bare m-ZrO₂(001) surface, surface Zr atom (bonded to 5 O, and to O of the adsorbate; 0.9 Å below the adsorbate-free surface's top heavy atom) beside reacted MeOH (split into CH3O (on Zr) and H (on O)), adsorbate coverage of 0.93 per nm² | r²SCAN ΔSCF on r²SCAN+rVV10 geometries (remark: its lab check passed, but had no case like this; the surface is metastable, as it has a lower form; other products may be lower; less sure for a transition metal in a compound) | Zr 3d5/2 BE shift from the substrate signal: -0.01 eV | initial-state contribution to the Zr 3d5/2 core-level shift relative to the substrate peak: -0.13 eV | final-state contribution to the Zr 3d5/2 core-level shift relative to the substrate peak: 0.12 eV